{"compound": "PbFCl-type ZrOS", "system": "+3% uniaxial strain along [110], other dimensions held", "method": "PW91", "effective mass of electrons [m₀]": 0.44}
{"compound": "NiLuP", "space_group": "No. 216", "method": "DFT (r2SCAN)", "effective mass of electrons [m₀]": 0.63}
{"compound": "inverse spinel Ga2MgO4", "space_group": "No. 74", "system": "-1.6% uniaxial strain along [010]", "method": "DFT (PBE)", "effective mass of electrons [m₀]": 0.25}
{"compound": "Zn2Mg2S3Se", "space_group": "No. 156", "method": "DFT (r2SCAN)", "effective mass of electrons [m₀]": 0.22}
{"compound": "WMoS4", "space_group": "Pmma", "method": "PBE+D3(BJ)", "effective mass of electrons [m₀]": 0.60}
{"compound": "In4Se3S", "space_group": "No. 156", "system": "-1% uniaxial strain along [1-100]", "method": "PBE+D3(BJ)", "effective mass of electrons [m₀]": 0.09}
{"compound": "In2Li2SiGe3O12", "space_group": "No. 1", "method": "RPBE", "effective mass of electrons [m₀]": 0.38}
{"compound": "HfTiPb2O6", "space_group": "No. 25", "system": "-3% biaxial strain in the (001) plane, other dimensions held", "method": "DFT (LDA)", "remark": "doubtful", "effective mass of electrons [m₀]": 0.90}